r2SCAN gives Y2NiRu3 [R-3m] a real part of the dielectric constant at a wavelength of 633 nm of -13 and an imaginary part of the dielectric function at 633 nm of 33. r2SCAN predicts that Ba3In [P6_3/mmc] has an Im ε_inter at ħω = 0.5 eV of 36, an Im ε_inter at ħω = 0.75 eV of 43, an Im ε_inter at ħω = 1 eV of 28, an Im ε_inter at ħω = 1.25 eV of 21, an Im ε_inter at ħω = 1.5 eV of 20 and an Im ε_inter at ħω = 2 eV of 11. r2SCAN shifted to the HSE06 gap + SOC predicts that SrYbI2F2 [P4mm] has an ordinary refractive index at 589 nm of 1.95 and an index of refraction for c-polarized light (589 nm) of 1.87. r2SCAN+U+rVV10 predicts that RbHgFe2Br8 [P-1] has a hole band mass in a direction inclined at 2° to [100] of 13 m0. r2SCAN+U+rVV10 predicts that V(BF4)2 [C2/m] has a site-projected magnetic moment of V of 2.30 Bohr magnetons. r2SCAN+rVV10 predicts that Cs2LiRuCl6 [P-3m1] has a calculated bandgap of 0.6 eV. r2SCAN gives Ca2Pd2Pt2P3 [I-4m2] a V/N of 18 Å³ per atom. r2SCAN gives Y4MgCu5 [P4/mmm] an Y 4d partial density of states at the Fermi level per eV per Y atom of 0.81 and a Cu 3d partial density of states at the Fermi level per eV per Cu atom of 0.097. r2SCAN predicts that Cs5PtAu2 [Pbam] has a formation enthalpy of -0.2 eV/atom. r2SCAN+rVV10 gives C2H5KN3O4PS [P-1] a C24 of 3.5 GPa, a C25 of 3.2 GPa, a C26 of 7.5 GPa, a C34 of 4.7 GPa, a C35 of -1.7 GPa and a C36 of -0.8 GPa. r2SCAN gives YCu6Au6 [Immm] an interband ε_2 averaged over 800–2500 nm of 55. r2SCAN+U predicts that Fe2GeO5 [P-1] has an effective hole mass parallel to a of 0.81 m0, a hole effective mass at 11° from [011] of 12 m0 and a hole effective mass at 9° from [01−1] of 22 m0. r2SCAN gives Ti2AuIn [Pmmn] a resistivity × MFP, worst axis of 46.7 ×10⁻¹⁶ Ω m². r2SCAN predicts that La8IrPt2C [P2/m] has a ħω_p of 1.85 eV, an RMS Fermi velocity of 2.11 ×10⁵ m/s, a bulk resistivity × electron mean free path of 32.8 ×10⁻¹⁶ Ω m², a minimum plasma frequency of 1.50 eV, a largest intraband plasma frequency of 2.09 eV and a ρ_0λ along the best axis of 28.2 ×10⁻¹⁶ Ω m². r2SCAN predicts that KNa2NiO2 [P2_1/c] has a ΔE to next VB (same spin) of 0.00 eV. r2SCAN predicts that LaCoSn2 [Cmcm] has an occupation n_5s per Sn atom of 1.4, a normalized first moment of the occupied Sn 5s projected density of states about E_F of -7.48 eV, an occupation n_5p per Sn atom of 2.7 and a normalized first moment of the occupied Sn 5p projected density of states about E_F of -2.71 eV. r2SCAN gives Sc2HfCo5B2 [P4/mbm] a DOS at E_F of 0.21 per eV per atom. r2SCAN+rVV10 gives CsTmCoS3 [Cmcm] an electric field gradient (EFG) V_zz at cesium nuclei of 7.55 ×10²¹ V/m², a quadrupole asymmetry parameter for cesium of 0.60, a magnitude of the Cs quadrupole coupling constant of 0.626 MHz, a highest nuclear quadrupole resonance frequency of cesium of 0.129 MHz, an electric field gradient (EFG) V_zz at cobalt nuclei of 2.13 ×10²¹ V/m² and a quadrupole asymmetry parameter for cobalt of 0.91. r2SCAN gives CrPd12Pt3 [P4/mmm] a ħω_p of 5.20 eV, an RMS Fermi velocity of 3.32 ×10⁵ m/s, a bulk resistivity × electron mean free path of 7.65 ×10⁻¹⁶ Ω m², a minimum plasma frequency of 4.77 eV, a largest intraband plasma frequency of 5.41 eV and a ρ_0λ along the best axis of 7.14 ×10⁻¹⁶ Ω m². r2SCAN predicts that Ba6Au2P [Pnnm] has a resistivity × MFP, worst axis of 67.8 ×10⁻¹⁶ Ω m². r2SCAN+rVV10 predicts that LaAg3Se3 [R-3] has an average Bader charge of Ag of 0.27 e, an average Bader charge of La of 1.79 e and an average Bader charge of Se of -0.87 e. r2SCAN gives Sc3Cu [Pnma] a V/N of 21 Å³ per atom. r2SCAN gives La3Ir2Si2 [Cmcm] an average Bader charge of La of 1.34 e, an average Bader charge of Ir of -1.81 e and an average Bader charge of Si of -0.20 e. r2SCAN predicts that Ta2Sn [I4/mmm] has an Im ε_inter at ħω = 0.5 eV of 7.1, an Im ε_inter at ħω = 0.75 eV of 32, an Im ε_inter at ħω = 1 eV of 31, an Im ε_inter at ħω = 1.25 eV of 33, an Im ε_inter at ħω = 1.5 eV of 25 and an Im ε_inter at ħω = 2 eV of 23.